| crystal | case | functional | remark | q for E_VBM ≤ EF ≤ E_CBM in a-ZrO2 [e] |
|---|---|---|---|---|
| V_O–2F complex near the interface of a-ZrO2 on a-SiO2 | 1.2 Å into the amorphous ZrO2 from interface 1 | DFT (r2SCAN) | one site in one model; shallow levels aren't counted | 0.00 |
| V_O with added F near the a-ZrO2/a-Al2O3 interface | 0.6 Å into the amorphous ZrO2 from interface 1 | hybrid DFT (HSE06) | one site in one model; shallow levels aren't counted | 1 |